Pt3Se4Te2 (P3m1) by HSE06+D3(BJ) => near-Fermi-level density of states (DOS, window half-width ≈ 0.2 eV) 0.234 states/eV per atom, G_VRH 53.79 GPa, Young's modulus (Voigt–Reuss–Hill average) 133.6 GPa, elastic tensor component C11 221.8 GPa, elastic tensor component C12 69.17 GPa, elastic tensor component C13 54.60 GPa